Computed values

crystal; space group; case; theory; remark; result
monoclinic TlNi3O6; C2/m, #12; -; HSE06; doubtful: it includes the strain energy of another functional's geometry; formation energy -0.72 eV/atom
orthorhombic Ta6NbMo; Cmmm, #65; neutral antisite Nb on the Ta sublattice (NbTa) (next to 8 Ta), 32-atom cell; r2SCAN; -; D(E) averaged from about 0.4 eV below to about 0.4 eV above E_F 1.201 states/eV per atom
orthorhombic VAl4O7; Cmcm, #63; Ta-for-vanadium substitution (Ta_V), 1 in 4; r2SCAN; -; "a 12.70 Å; b 7.223 Å; c 5.985 Å; ⟨d⟩ from the doped site to its 5 NNs 2.185 Å; relative change in mean atomic volume 0.312 %"
ZrCoNiZn; F-43m; -; r2SCAN; -; D(E) averaged from about 0.4 eV below to about 0.4 eV above E_F 0.707 states/eV per atom
Hf3Sc3Ru4Ga2; I4/mmm; -; LDA; -; D(E) averaged from about 0.4 eV below to about 0.4 eV above E_F 0.353 states/eV per atom
triclinic ZnN6; P1, #1; neutral Zn vacancy (VZn), 28-atom cell, Zn-rich; r2SCAN+D3(BJ)-ATM; doubtful: it includes the strain energy of another functional's geometry; E_f 4.98 eV
rhombohedral Sc2Co3Al; R-3m, #166; -; AM05; doubtful: it includes the strain energy of another functional's geometry; formation energy -0.43 eV/atom
rhombohedral ordered Mg0.5Zn0.5Se0.5Te0.5; R3m, #160; neutral Zn vacancy (VZn), 28-atom cell, from the pure elements; PET-OMat-S (machine-learned potential); -; E_f 2.51 eV
monoclinic ordered AlP0.4As0.6(100); C2, #5; 13.3 Å film; LDA; doubtful: it includes the strain energy of another functional's geometry; surface energy 1.65 J/m²
CaInBr3; -; thin (010)-oriented layer, about 14 Å thick; HISS+SOC; -; computed energy gap 3.52 eV
Ca2BiSb; R3m; (11-20) surface, 4.9 Å film; PBEsol; -; E_vac − E_VBM 3.73 eV
cubic La2Ir2O7; Fd-3m, #227; -; HSE06; -; D(E) averaged from about 0.4 eV below to about 0.4 eV above E_F 0.321 states/eV per atom
tetragonal NbPt2; I4/mmm, #139; -; MACE-MPA-0 (machine-learned potential); -; "C44 92.91 GPa; Poisson's ratio from the Hill-averaged bulk and shear moduli 0.409"
monoclinic PtPdNi2; Cm, #8; neutral Pd vacancy (VPd), 36-atom cell; r2SCAN; -; "D(E) averaged from about 0.4 eV below to about 0.4 eV above E_F 0.919 states/eV per atom; spin polarisation in the vicinity of the Fermi level -62.79 %; total spin magnetic moment of the cell 20.97 Bohr magnetons; largest single-site spin moment (m_max) 1.040 Bohr magnetons"
trigonal CuZnAs(0001); P-3m1, #164; 21.6 Å film; WC; doubtful: it includes the strain energy of another functional's geometry; surface energy 0.58 J/m²
cubic Hf2MoPd; Fm-3m, #225; neutral antisite Pd on the Mo sublattice (PdMo), 32-atom cell; r2SCAN; -; D(E) averaged from about 0.4 eV below to about 0.4 eV above E_F 0.577 states/eV per atom